Computed values

With PBEsol, we obtain for Ta4C3Si in Pmm2 a bulk elastic modulus of 247 GPa.
Calculations on BaCdGa in P63/mmc with PET-OMAD-S (machine-learned potential) yield a bulk elastic modulus of 28 GPa.
Calculations on SnAlAgS4 in I-4, no. 82 with PET-OMat-S+D3(BJ) (machine-learned potential) yield a bulk elastic modulus of 36 GPa.
Calculations on lithium zinc arsenide (LiZnAs) in P63mc, no. 186 with PBEsol yield a bulk elastic modulus of 63 GPa.
With PBEsol, we obtain for HgLiCsS2 in I-4m2, no. 119 a bulk elastic modulus of 28 GPa.
With PBEsol, we obtain for ZrTaAs2 in P-6m2 a bulk elastic modulus of 149 GPa.
With PET-OMAD-S (machine-learned potential), we obtain for Sn in Cmcm a bulk elastic modulus of 35 GPa. As measured, Sn (I41/amd) has a bulk modulus of 54.2 GPa (isothermal).
With PBEsol, we obtain for AuPtHf2 in Cmmm, no. 65 (remark: doubtful: it relaxed to a cell whose proportions differ from the given one's by over 8%) a bulk elastic modulus of 178 GPa.